Simulation summary

According to transition-state theory on optB88-vdW//r2SCAN+rVV10, the reaction Si-H* + Ru(tmm)(CO)3 → Si-Ru(CO)3(tmm·H)* (Ru(tmm)(CO)3 = tricarbonyl(trimethylenemethane)ruthenium) on (101) face of α-cristobalite (SiO2) bearing 4.9 silicon–hydrogen bonds per square nanometer (1.63 nm² slab cell, gas phase at 10 Pa) (remark: r2SCAN+rVV10 missed its lab check on sticking probabilities; with estimated vibrations) has a log10(r_net / s⁻¹) per site at 150 °C, competing reactions neglected of -23.4, a log10(r_net / s⁻¹) per site at 250 °C, competing reactions neglected of -18.8, a log10(r_net / s⁻¹) per site at 350 °C, competing reactions neglected of -15.6 and a log10(r_net / s⁻¹) per site at 450 °C, competing reactions neglected of -13.3.